Computed values

| crystal | system | functional | remark | Ea [eV] | energy of reaction to the adsorbed products [eV] | reaction energy after desorption of the gaseous product [eV] | energy of desorption of the volatile product [eV] |
|---|---|---|---|---|---|---|---|
| pristine TiN(100) | reaction C4H10N* → C4H9N + H* at a full inhibitor layer of butylamine (bound by BuNH2 → C4H10N* + ½ H2; 5.6 per nm²), 1.78 nm² surface unit cell | r2SCAN+rVV10 | this method missed its lab check on layers' densities and losses | 1.20 | 1.16 | 2.50 | 1.35 |